Calculated properties

CuMg2GaSe4 (I-42m)
functional: r²SCAN
average volume per atom: 24.0 Å^3/atom